Ga3Ge2Mg6Si [C2]
functional: PBEsol
average distance from Si to its 9 nearest neighbors: 2.780 Å
average distance from Ge to its 9 nearest neighbors: 2.809 Å